According to r2SCAN0, Ca16Zr15TiO48 [P-1] has a formation energy from the elements of -3.6 eV per atom.
According to r2SCAN, LaMg4Al2 [P4_2/mnm] has a formation energy from the elements of -0.2 eV per atom.
At the HSE06 level, Ag8Ta3Nb4SbO24 [I4/mmm] shows a formation energy from the elements of -1.9 eV per atom.
According to HSE06, In2SeS2 [P6_1] has a formation energy from the elements of -0.7 eV per atom.
According to r2SCAN, Lu3Fe2Ge7 [Cmmm] has a formation energy from the elements of -0.4 eV per atom.
According to r2SCAN+rVV10, MgCd4Te5 [I-4m2] has a formation energy from the elements of -0.6 eV per atom.
At the r2SCAN+rVV10 level, Pb3Bi2Te2S4 [R-3m] shows a formation energy from the elements of -0.5 eV per atom.
According to r2SCAN, Pb5(PO4)3F [P6_3/m] has a formation energy from the elements of -2.1 eV per atom.